bare Rh(111), surface Rh atom (bonded to 9 Rh, and to C of the adsorbate; 0.1 Å above the adsorbate-free surface's top heavy atom) beside the adsorbed product of the step RuCp2 → Ru(C5H5)* + C5H5*, coverage 1.01 per nm² by r2SCAN on r2SCAN+rVV10 geometries (remark: the product may have lower forms) => initial-state Bader charge of Rh (no core hole) 0.06 e, QTAIM charge of Rh in the presence of the core hole, including the hole's charge -0.07 e